Calculated properties

Compound; Symmetry; System; Method; Remark; Result
LaY3Al4O12; Pm; point defect Ge_Al; the study of a defect in HSE06 (with r2SCAN's lattice and size correction); -; "HSE06 donor ionization energy 1.74 eV; defect acceptor charge transition level (CTL) relative to E_V from the HSE06 hybrid functional 5.17 eV; distance of the deepest charge transition level from the closer band edge, calculated with HSE06 1.74 eV"
ordered Ba1.5Sr0.5C3; Cm; -; HSE06; -; "computed minimum direct energy gap 1.13 eV; computed E_g^SOC 1.13 eV"
Zr30In4BCBi18; P31m; -; r²SCAN; -; net magnetization 0.00 μB per atom
Li11AgZr4Nb4Te8O48; P1; -; r2SCANh; -; computed bandgap energy 2.82 eV
mercury thioindate thiospinel; -; -; DD-r2SCANH with spin-orbit coupling; -; DD-r2SCANH minimum direct gap minus fundamental gap 0.23 eV
Y7Sc4AlN12; Cm; -; HSEsol; -; net magnetization 0.00 μB per atom
Sc4Cr5MoO24; P21212; -; r2SCAN+rVV10; -; volume per atom 16.0 Å3/atom
Gd10Lu3Sc3O24; R3; -; r2SCAN+U, at the ground state's structure; -; Ce(III) 5d level depth below E_C (est.) 0.50 eV
Hf2Ru5Ga2; P3m1; -; r²SCAN; the magnetic order is undecided; "maximum local moment m_max 0.58 μ_B; magnetisation μ_0M 0.00 T; spin polarization ratio at the Fermi energy (absolute value) 0.00 %; energy gain of the FM state over the most stable alternative spin configuration -1 meV per magnetic atom"
Li8Ti12B32F; P-6m2; -; r²SCAN; -; "density 3.34 g cm⁻³; energy relative to competing phases 23 meV/atom; E_coh 5.98 eV/atom; N(E_F) 0.11 per eV per atom"
AuTi6O12Cl; C2/c; (11-2) surface; r²SCAN; -; surface energy 0.50 J m⁻²
Ca5Bi3; P63/mcm; -; r2SCAN+rVV10; -; volume per atom 32.0 Å3/atom